We ran r2SCAN+rVV10 on the etch step *NH + HF(g) → F (on 1 Mo) + *NH-H (HF splitting its H-F bond; once the site has reacted with 1 HF) on bare β-Mo2N(001) (1.44 nm² cell) (remark: r2SCAN+rVV10's magnetism here may be an artefact; the surface is metastable, as it has a lower form) and found that its length of the new N-H bond in the product is 1.02 Å.